## L12 VPd₃
r2SCAN results
E_f: -0.3 eV atom⁻¹

## La2GaPS6 (space group Pc)
r2SCAN results
E_f: -1.5 eV atom⁻¹

## monoclinic NaCdSbS₃ (space group C2/c)
r2SCAN results
E_f: -0.8 eV atom⁻¹

## orthorhombic RbMnScSe₃ (rubidium manganese scandium selenide) (space group Cmcm)
r2SCAN+rVV10 results
E_f: -1.6 eV atom⁻¹

## orthorhombic URhC₂ (uranium rhodium carbide) (space group Pmmn)
r2SCAN results
E_f: -0.2 eV atom⁻¹

## rhombohedral Cs₂OsO₄Cl₂ (space group R3m)
r2SCAN+rVV10 results
E_f: -1.6 eV atom⁻¹

## tetragonal LuSeF (space group P4/nmm)
r2SCAN results
E_f: -3.0 eV atom⁻¹

## triclinic Pr₁₀Si₆O₂₀(CN₂)N₄ (space group P1)
r2SCAN results
E_f: -3.0 eV atom⁻¹

## cubic Y₂MnH₆ (yttrium manganese hydride) (space group Fm3̄m)
r2SCAN results
E_f: -0.6 eV atom⁻¹

## LiLa2Al3 (space group P63/mmc)
r2SCAN results
E_f: -0.4 eV atom⁻¹

## hexagonal U₂Pt₃Si (uranium platinum silicide) (space group P6₃/mmc)
PBE results
E_f: -0.7 eV atom⁻¹

## hexagonal CsMgVO₄ (cesium magnesium vanadium oxide) (space group P6₃)
PBE results
E_f: -2.5 eV atom⁻¹